1. the reaction Rh(CH2CHCH2)3(g) + Al(C2H5)3(g) → RhAl(s) + 5/2 CH3CHCH2(g) + 15/4 C2H4(g): optB88-vdW//rev-vdW-DF2 (remark: this method missed its lab check, putting depositions too far uphill) electronic reaction energy -1.03 eV, reaction free energy with each gas at 1 bar (200 °C) -4.36 eV, reaction free energy with each gas at 1 bar (300 °C) -5.01 eV, reaction free energy with each gas at 1 bar (400 °C) -5.64 eV
2. amorphous In-Ga-Zn-O (In:Ga:Zn = 10:1:1), O atom (neighbours Ga at 1.92 Å (which has 5 O), In at 2.05 Å (5 O), In at 2.13 Å (5 O)), defect-free, quenched sample 2, 1 eV broadening, energy scale calibrated to ZnO's measured peak: r²SCAN with half a core hole (remark: such values missed their lab check; a learned potential made the glass) onset of the O K-edge absorption (where the cross-section reaches 0.25 Mb) 531.50 eV, centroid of the O K-edge absorption (over 528 to 548 eV) 538.79 eV, peak energy of the O K-edge absorption (1st of 4 peaks) 534.0 eV, peak energy of the O K-edge absorption (2nd of 4 peaks) 536.8 eV, peak energy of the O K-edge absorption (3rd of 4 peaks) 540.2 eV, peak energy of the O K-edge absorption (4th of 4 peaks) 545.6 eV
3. In$_{2}$O$_{3}$ (cubic, Ia-3) with 6.25% Nb occupancy of the In sublattice (1.9×10²¹ cm⁻³), periodic array of neutral dopants, site beside 6 O, at the undoped r2SCAN lattice, site symmetry 2, no spin-orbit coupling: HSE06 on r²SCAN geometries (remark: this method missed its lab check; another form is close in energy, and other methods may prefer it) calculated change in the band gap (undoped host with as many electrons in jellium) -0.203 eV, rise of the absorption edge (undoped host with as many electrons in jellium) 1.597 eV, optical effective mass (undoped host with as many electrons in jellium) 0.428 m_e, unscreened plasma energy (undoped host with as many electrons in jellium) 2.48 eV
4. gas-phase dissociative ionization e⁻ + SbH2(NEtMe) → SbH2 + NEtMe⁺ (rearranged) + 2 e⁻: ωB97M-V//ωB97X-D3(BJ) (remark: not checked against measurements) thermochemical threshold energy at 0 K 7.17 eV
5. reaction [Zn(H$_{2}$O)$_{6}$]²⁺ + CHN$_{4}$⁻ ⇌ [Zn(CHN$_{4}$)(H$_{2}$O)$_{5}$]⁺ + H$_{2}$O in aqueous solution, ligand, in any protonation state: tetrazolate: DLPNO-CCSD(T)/CBS//B3LYP-D4 plus ωB97M-V/SMD solvation with no outer waters (remark: the same calculation in ωB97M-V/SMD missed its lab check; the method's mean absolute error on like measurements is 9.5 log units) log10 of the binding constant at 25 °C 4.7
6. gaseous TiH2Cl⁻, triplet, anion of: chlorodihydridotitanium: ωB97X-D3(BJ) harmonic wavenumber (mode 1 of 6 in ascending order) 280 cm-1, harmonic wavenumber (mode 2 of 6 in ascending order) 305 cm-1, harmonic wavenumber (mode 3 of 6 in ascending order) 320 cm-1, harmonic wavenumber (mode 4 of 6 in ascending order) 528 cm-1, harmonic wavenumber (mode 5 of 6 in ascending order) 1340 cm-1, harmonic wavenumber (mode 6 of 6 in ascending order) 1353 cm-1
7. N vacancy near the interface of Si$_{3}$N$_{4}$ on the polar faces of Al$_{0.25}$Ga$_{0.75}$N, 0.8 Å into the Al0.25Ga0.75N from interface 2, the N face, (000-1), of Al0.25Ga0.75N against Si3N4, at a site bonded to 3 Ga + 1 Si: r2SCAN (remark: one site in one model; the same calculation in HSE06 missed its lab check) effective correlation energy U (charge +2) -0.53 eV, effective correlation energy U (charge +1) 2.37 eV, effective correlation energy U (charge 0) 0.23 eV, effective correlation energy U (charge -1) 1.12 eV
8. gas-phase electron-impact dissociative ionization e + AlH(SiH$_{3}$) → Al(SiH$_{3}$)⁺ + H + 2e: B2GP-PLYP-D3(BJ)//ωB97X-D3(BJ) (remark: not checked against measurements) thermochemical threshold energy at 0 K 9.40 eV
9. Cl + I system (two neutral atoms in free space), lowest electronic state found, classical scattering by the repulsive part of the potential, by centre-of-mass energy: scalar-relativistic Hartree-Fock (remark: not checked against measurements) momentum-transfer cross section (at 100 eV) 4.78 Å², momentum-transfer cross section (at 300 eV) 2.84 Å², momentum-transfer cross section (at 1000 eV) 1.41 Å², momentum-transfer cross section (at 3000 eV) 0.676 Å²
10. diamond-cubic germanium, interstitial Na atom, in the lowest form on its migration path: r2SCAN (remark: this method missed its lab check) isotropic principal value of the elastic dipole (positive if it expands the crystal) (charge +1, Fermi level at the valence band top) 8.0 eV
11. adsorbate-free CoSi$_{2}$(111) cut to expose an intact Si-Co-Si sandwich layer, F atom (bonded to C; one of 6 alike) of intact adsorbed hexafluoroacetylacetone (enol), coverage 0.91 per nm²: RPBE ΔSCF on r²SCAN+rVV10 geometries (remark: its lab check passed, but had no case like this) core-level F 1s binding energy (from the Fermi level, calibrated to one measured line) 687.06 eV
12. gaseous RhC12F12H5N5, the monomer of Rh2(C5HF6N2)4(MeCN)2 (C5HF6N2 has SMILES FC(F)(F)c1cc(C(F)(F)F)[n-]n1), from the crystal with space group P-1, 1 formula unit per primitive cell: rev-vdW-DF2 dipole moment 8.22 D